Computed values

In-Zn-O in the amorphous phase (In:Zn at. ratio 1:2), O atom (bonded to 1 In and 3 Zn; 2.95 Å from the defect) at an O vacancy (charge 0; the missing O was bonded to 1 In and 2 Zn; nearest metals Zn at 1.6 Å, Zn at 1.6 Å, In at 1.9 Å, Zn at 3.3 Å and Zn at 3.4 Å) by r²SCAN (remark: such values missed their lab check; a learned potential made the glass) -> oxygen-17 quadrupolar coupling C_Q -1.85 MHz, ηQ 0.68
In-Zn-O in the amorphous phase (In:Zn at. ratio 2:1), O atom (bonded to 2 In and 2 Zn; 3.75 Å from the defect) at an O vacancy holding one H (charge -1; as H on metal; the missing O was bonded to 2 In and 2 Zn; nearest metals Zn at 1.8 Å, In at 1.8 Å, Zn at 2.3 Å, In at 2.3 Å and Zn at 3.3 Å) by LAK on r2SCAN geometries (remark: such values missed their lab check; a learned potential made the glass; the structure isn't a minimum in HSE06; it may ionize in a larger cell; metals trap two of the electrons, and in HSE06 such forms are almost never as stable as charge +1) -> oxygen-17 quadrupolar coupling C_Q 2.39 MHz